Simulation summary

crystal  system  method  remark  root-mean-square width of the entire electron spin resonance spectrum arising from indium, gallium and hydrogen hyperfine interactions [mT]  standard deviation of the full EPR spectrum due to In, Ga and H hyperfine splittings excluding the largest-contributing nucleus [mT]  spin participation ratio (as a fraction of a cell of about 170 atoms)
low-density a-InGaZnO4 model with ρ = 5.53 g·cm⁻³  O vacancy holding one H (charge 0; as H on metal; the missing O was bonded to 1 In and 2 Zn; nearest metals Zn at 1.3 Å, Zn at 2.1 Å, In at 2.1 Å, Ga at 3.1 Å and Zn at 3.7 Å)  r²SCAN  not checked against measurements; a learned potential made the glass; it may ionize in a larger cell; this form is never the stable one in HSE06  412.0  38.4  0.048